DFT results

We ran r²SCAN on the bcc-Mo(110)/fcc-Cu(111) interface at an interfacial O coverage of 2.6 atoms nm⁻² (from bottom to top, interface supercell of 11:14 surface cells, strain no more than 1.7%, close-packed rows 4° off those of the crystal before) (remark: this method missed its lab check; an idealized interface; the parted faces rebuild) and found that its work of separation W_sep at the weakest plane is 2.79 J/m^2.
We ran GGA-PBEsol on D019 MoIr3 (remark: not checked against measurements) and found that its electron-phonon coupling strength λ is 0.369, its transport e-ph coupling strength in the a direction, λtr,a is 0.372, its λtr along the c axis is 0.383 and its ω_log is 19.3 meV.
When an adatom of ruthenium on the (111)-oriented surface of CsCl-type RuAl terminated by aluminum atoms (unreconstructed, termination with the lowest surface energy) is calculated with RPBE + transition-state theory with r2SCAN vibrations (remark: the same calculation in r2SCAN missed its lab check on pure metals' adatoms; this ideal face wouldn't be stable in equilibrium; uses lower magnetic states in which it wasn't relaxed), the decimal logarithm of the defect diffusivity in cm²/s at 300 °C is -12.6, the log10 of the surface diffusion coefficient for mass transport times layer thickness, δD_s in cm³/s, at 100 °C for the stoichiometric crystal is -30.6, the log10 of the surface diffusion coefficient for mass transport times layer thickness, δD_s in cm³/s, at 300 °C for the stoichiometric crystal is -23.9 and the log10 of the surface diffusion coefficient for mass transport times layer thickness, δD_s in cm³/s, at 400 °C for the stoichiometric crystal is -22.1.
When a C atom (bonded to 3 H and C) of intact adsorbed Pt(MeCp)Me3 on clean TiN(100) (coverage 0.86 × 10¹⁴ cm⁻²) is calculated with r2SCAN+rVV10 (remark: partly dissociated, with a bond stretched by over 18%), the r(C-H) is 1.10 angstrom, the C-C bond distance is 1.49 angstrom and the height relative to the topmost heavy atom of the surface before adsorption is 2.6 angstrom.
When gaseous NiCp2 is calculated with ωB97M-V//PBE0-D3(BJ), the ΔE(BS singlet − triplet) is 43.5 kJ/mol.
We ran ωB97M-V/C-PCM//B3LYP-D4 on the breaking of the Si-O bond in a cluster model of SiO2, SiF3-OSiH3, on reaction with H2PO4⁻ in the aqueous phase (3 extra explicit H2O, [etchant] = 1 M, associative alternative to the lowest pathway found) (remark: this method missed its lab check) and found that its Gibbs free energy barrier at 25 °C (largest rise from the reactants or any preceding minimum) is 38.2 kJ/mol.
When interstitial H (H_i) in germanium (net spin moment: 0 μB for charge +1, 1 μB for charge 0) is calculated with HSE (remark: one charge is never the lowest (negative U); from an extrapolated curve; such values missed their lab check), the structural relaxation energy of the q = 0 state from the atomic positions of the q = +1 state is 0.02 eV and the S (q = 0, from the q = +1 geometry) is 1.3.
When a Zn atom (bonded to 4 O; to 5 O without the defect; 2.18 Å from the defect) at an O vacancy (charge +2; the missing O was bonded to 4 Zn; nearest metals Zn at 2.2 Å, Zn at 2.3 Å, Zn at 2.5 Å, Zn at 2.6 Å and Zn at 2.7 Å) in amorphous In-Ga-Zn oxide (In:Ga:Zn = 1:3:6) is calculated with r²SCAN (remark: such values missed their lab check; a learned potential made the glass), the C_Q (e²qQ/h) of ⁶⁷Zn is 32.9 MHz and the quadrupolar asymmetry parameter ηQ is 0.69.
We ran DFT-LDA on layered hexagonal phase of GaN with a gadolinium cation fraction of 8.33%, constrained to stay flat (relaxed lattice parameters and positions (zero stress), one Ga44Gd4N48 SQS, no configurational averaging) (remark: not checked against measurements) and found that its a lattice parameter is 3.345 angstrom and its c-axis length is 4.678 angstrom.
When a surface N atom (bonded to 5 Ta, and to Mo of the adsorbate; 0.5 Å below the adsorbate-free surface's top heavy atom) beside reacted MoF6 (split into F5Mo (on N and Ta) and F (on Ta)) on bare cubic TaN(100), distorted (coverage 0.65 per nm²) is calculated with r2SCAN ΔSCF on r2SCAN+rVV10 geometries (remark: its lab check passed, but had no case like this; the thin slab distorts; the surface is metastable, as it has a lower form; the slab is probably too thin, so it may be 0.4 eV off; other products may be lower), the binding energy of the N 1s photoemission line (zero at the Fermi level, calibrated using one measured line) is 397.94 eV, the binding energy offset of the nitrogen 1s photoemission peak from the substrate's own peak is -0.49 eV, the N 1s initial-state shift vs. the substrate line is -0.59 eV and the final-state term of ΔEB(N 1s) relative to the substrate peak is 0.10 eV.
When La2O3 [P-3m1] (A-type structure, in tension along [10-10], other stresses relaxed) is calculated with r²SCAN, the relative change in volume ΔV/V0 under 1% tensile strain is 0.2 %, the relative change in volume ΔV/V0 under 2.5% tensile strain is 0.5 %, the relative change in volume ΔV/V0 under 5% tensile strain is 1.2 %, the relative change in volume ΔV/V0 under 7.5% tensile strain is 2.1 %, the relative change in volume ΔV/V0 under 10% tensile strain is 3.2 % and the relative change in volume ΔV/V0 under 12.5% tensile strain is 4.4 %.
When an O atom (bonded to 1 Ga and 3 Zn; 3.53 Å from the defect) at interstitial H (charge -1; as a hydroxyl; nearest metals Zn at 2.5 Å, Ga at 2.6 Å, Zn at 2.6 Å, Zn at 2.6 Å and Zn at 2.6 Å) in a-GaZnO (Ga:Zn = 1:1) is calculated with r²SCAN (remark: such values missed their lab check; a learned potential made the glass; it may ionize in a larger cell; metals trap two of the electrons, and in HSE06 such forms are almost never as stable as charge +1; includes a lasting rearrangement of the glass), the C_Q (e²qQ/h) of ¹⁷O is 3.45 MHz and the quadrupolar asymmetry parameter ηQ is 0.85.
When the reaction Hf(OtBu)4 → Hf(OtBu)3* + OtBu* (Hf(OtBu)4 = tetrakis(tert-butoxo)hafnium) at a full inhibitor layer of butanal (bound by butanal → C4H7O* + ½ H2; 3.8 per nm²), less one molecule per cell, on bare Ru(0001) (1.57 nm² cell, gas at 10 Pa) is calculated with transition-state theory on rev-vdW-DF2//r2SCAN+rVV10 (remark: not checked against measurements; an unconfirmed saddle; the inhibitors move aside, over an unknown barrier; with estimated vibrations), the log10 of the rate constant from the adsorbed state in s⁻¹ at 250 °C is -11.5.
We ran PBE0-D3(BJ)//ωB97X-D3(BJ) on gaseous BCl2(OSiMe3) (name: dichloro(trimethylsiloxy)borane) (remark: not checked against measurements; the ion is at best metastable; a dipole-bound anion wouldn't show in this basis) and found that its EA_ad is -0.14 eV.
We ran r2SCAN+rVV10 on the etch step (*O)2SiF2 + HF(g) → (*O)SiF3 + *OH (HF breaking the Si-O back bond) on amorphous SiO2 with 4.1 × 10¹⁴ F atoms/cm² (at the Si atom initially bonded to two F (1.56, 1.58 Å) and two O (1.60, 1.61 Å), 1.61 Å bond cleaved, 1.45 nm² surface cell) (remark: this method missed its lab check on barriers; one patch of a glass that a learned potential made; one site of one small amorphous model; the surface is metastable, as it has a lower form) and found that its E_act (adsorbed reactants → TS) is 1.04 eV, its ΔETS vs. isolated reactants is 0.68 eV, its reverse activation barrier is 1.07 eV and its overall energy barrier (largest rise from any state to a later one) is 1.04 eV.
When F on the O site (FO) in anatase titanium dioxide (q = +1) is calculated with r²SCAN (remark: such values missed their lab check, which had only other elements), the initial-state EB(defective) − EB(pristine) for Ti 2p, averaged over 2 atoms 2.1 Å from the defect center is 0.04 eV, the defect-induced change in the 2p binding energy of one titanium atom 2.2 Å from the center of the defect (initial-state model, relative to the perfect crystal) is 0.16 eV and the initial-state EB(defective) − EB(pristine) for Ti 2p, averaged over 2 atoms 4.3 Å from the defect center is 0.18 eV.